First-principles data

formula, space group, system, theory, remark, result
NbVN2, Imm2, -, rev-vdW-DF2, doubtful: it includes the strain energy of another functional's geometry, configurational energy (Pmm2 ordering taken as zero) -18.62 meV/atom
hexagonal Ir2Si, P6_3/mmc, at p = 5 GPa, r2SCAN, -, volume strain ε_V -1.580 %